Simulation summary

HSE06@PBE gives SbIn<sub>3</sub>O<sub>6</sub> (space group R3) a calculated smallest direct gap of 2.602 eV. r2SCAN+rVV10 gives Sn<sub>2</sub>SbTaO<sub>6</sub> (space group Amm2) a calculated smallest direct gap of 1.445 eV. GLLB-SC predicts that Si<sub>2</sub>As<sub>3</sub>PO<sub>14</sub> (space group P1) has a calculated smallest direct gap of 5.076 eV. HSEsol predicts that K<sub>2</sub>BaSi<sub>4</sub> (space group Ima2) (biaxially strained by +1.5% in the (001) plane) has a calculated smallest direct gap of 1.840 eV. PBE0@PBE gives SnMgO<sub>2</sub> (space group P4mm) a calculated smallest direct gap of 3.447 eV. DFT (LDA) gives K2CaC2O6 (space group R-3m) (+1.5% biaxial strain in the (0001) plane) a calculated smallest direct gap of 4.346 eV. PBEsol+D3(BJ) gives In<sub>8</sub>Se<sub>5</sub>S<sub>3</sub> (space group P3m1) a calculated smallest direct gap of 0.219 eV. DFT (PBEsol) predicts that Sn2YRbO6 (space group I-42m) (lattice parameters set to CsYSn2O6 values) has a calculated smallest direct gap of 1.134 eV.